Calculated properties

Cu₂SiTe₃ (space group Cm, No. 8); BLYP; volume per atom 29.5 Å3/atom
Ir (iridium) (space group C2/m, No. 12), Nᵢ× center, 27-atom cell, from the pure elements; GAM (remark: doubtful: it includes the strain energy of another functional's geometry); E_f 4.49 eV